[DFT (PBEsol)] YPt4B (P6/mmm): density of electronic states g(E) within roughly 0.4 eV on either side of the Fermi level = 0.369 states/eV per atom
[DFT (LDA)] Mn3Co6Ga2Ge (P-3m1): density of electronic states g(E) within roughly 0.4 eV on either side of the Fermi level = 0.580 states/eV per atom, maximum site-projected spin moment = 2.619 μ_B
[DFT (PBE)] Mo₂WTaSe₈ (Pmm2, no. 25), +3% biaxial strain in the (010) plane, other dimensions held (remark: doubtful): density of electronic states g(E) within roughly 0.4 eV on either side of the Fermi level = 0.259 states/eV per atom
[PW91] Sn₇Ir₅ (I4mm, no. 107), -1.5% uniaxial strain along [001] (remark: doubtful): density of electronic states g(E) within roughly 0.4 eV on either side of the Fermi level = 0.374 states/eV per atom
[AM05] NbAlC₂ (P3m1, no. 156): density of electronic states g(E) within roughly 0.4 eV on either side of the Fermi level = 0.166 states/eV per atom